First-principles data

At the r2SCAN with HSE06 band edges level, Si on B's site in Ba2Ca(BO3)2 (C2/m) shows a zero-phonon line (ZPL) for hole capture at q = 0 of 3.59 eV, a Franck-Condon shift dFC for capture of a hole by a center of charge 0 of 1.71 eV, a mean phonon energy of the q → q + 1 hole-capture transition with q = 0 of 80 meV, a Huang–Rhys factor (lower bound) for hole capture in the 0 charge state of 21.3, a classical barrier for nonradiative hole capture in charge state 0 of 0.52 eV and a luminescence peak if a centre of charge 0 captures a hole radiatively of 1.88 eV.